Computed values

Calculations on GaN (P63mc) with Ge on 2.78% of the N sites (1.2×10²¹ cm⁻³) (periodic array of neutral dopants, at the undoped r2SCAN lattice, no spin-orbit coupling) with r²SCAN (remark: not checked against measurements; the valence band edge is ill-defined) yield a calculated mean energy of the majority-spin Ge p level in the gap (above the valence band edge) of 0.69 eV, a calculated bottom of the majority-spin Ge p level in the gap (above the valence band edge) of 0.25 eV, a calculated top of the majority-spin Ge p level in the gap (above the valence band edge) of 1.06 eV, an electron occupancy of the spin-up (majority) Ge p level in the gap of 100 % and a share on Ge of the majority-spin Ge p level in the gap of 29 %.